DFT results

PBEsol on HSE06 geometries run on GaN, vacancy–indium defect pair (V_N–In_Ga), charge +2, spin 1/2, about Cs symmetry, nucleus: Ga with 3 N at 1.88 to 1.89 Å, 3.32 Å from the atom with the most spin, mean of 2 alike (remark: rough, as it's sensitive to the k-mesh; the isotropic part lacks core polarization) finished: isotropic hyperfine parameter a(⁶⁹Ga) = 17.8 MHz, b(⁶⁹Ga) (axial hf term, A∥ = a + 2b) = 19.1 MHz